{"formula": "Ca2Fe2As3P", "sg": "Pm, no. 6", "xc": "r2SCAN", "largest atom-resolved magnetic moment [Bohr magnetons]": 2.70, "magnetization [T]": 0.00, "spin polarization ratio at the Fermi energy (absolute value) [%]": 0.00, "ferromagnetic stabilization energy relative to the lowest competing magnetic order [meV per magnetic atom]": -267}
{"formula": "MnInGaAlO6", "sg": "P31m, no. 157", "xc": "r2SCAN", "magnetization allowing for noncollinear spins [T]": 0.00, "resultant moment per magnetic site with spin orientations relaxed [Bohr magnetons]": 0.00}
{"formula": "Na4AlNH4", "sg": "Imm2", "xc": "r2SCAN+rVV10", "enthalpy of formation [eV atom⁻¹]": -0.38}
{"formula": "WO (tungsten monoxide)", "sg": "P-3m1, no. 164", "xc": "r2SCAN", "average volume per atom [Å³/atom]": 13.0}
{"formula": "W2Au3P5", "sg": "Pmn21", "xc": "r2SCAN+rVV10", "mass per unit volume [g/cc]": 11.57, "energy above the lowest-energy combination of other phases [meV/atom]": 117, "cohesive energy E_c [eV atom⁻¹]": 4.76, "DOS at E_F [per eV per atom]": 0.19}
{"formula": "Sr2LaScO5", "sg": "P212121", "xc": "r2SCAN", "average volume per atom [Å³/atom]": 15.6}
{"formula": "barium nickel titanium oxide (BaNiTiO4)", "sg": "I4/mmm, no. 139", "xc": "r2SCAN+U", "average volume per atom [Å³/atom]": 12.6}
{"formula": "lanthanum zirconium nitride (La3ZrN4)", "sg": "P-1, no. 2", "xc": "r2SCAN", "enthalpy of formation [eV atom⁻¹]": -1.62}
{"formula": "mercury beryllium oxide (HgBeO2)", "sg": "P21, no. 4", "xc": "r2SCAN+rVV10", "average volume per atom [Å³/atom]": 12.1}
{"formula": "SrZrNSF", "sg": "Amm2", "xc": "HSE06", "calculated band-gap energy [eV]": 2.53}
{"formula": "Sc10ZrO2N10", "sg": "C2/m, no. 12", "xc": "r2SCAN", "mass per unit volume [g/cc]": 4.36, "energy above the lowest-energy combination of other phases [meV/atom]": 40, "cohesive energy E_c [eV atom⁻¹]": 6.68}
{"formula": "NiFe2SiO6", "sg": "P21/c, no. 14", "xc": "r2SCAN+U", "enthalpy of formation [eV atom⁻¹]": -2.00}
{"formula": "BiAl3Te6", "sg": "P-1", "xc": "r2SCAN+rVV10", "remark": "without spin-orbit coupling", "calculated band-gap energy [eV]": 0.24}
{"formula": "copper iron indium oxide (CuFeInO4)", "sg": "P2/m, no. 10", "xc": "r2SCAN+U", "largest atom-resolved magnetic moment [Bohr magnetons]": 3.82, "magnetization [T]": 0.00, "ferromagnetic stabilization energy relative to the lowest competing magnetic order [meV per magnetic atom]": -63}
{"formula": "barium manganese oxide (Ba2Mn2O5)", "sg": "C2, no. 5", "xc": "r2SCAN", "enthalpy of formation [eV atom⁻¹]": -2.56}
{"formula": "gallium zirconium nitride (GaZr3N5)", "sg": "P63/mmc, no. 194", "xc": "r2SCAN", "net magnetization [μ_B/atom]": 0.00}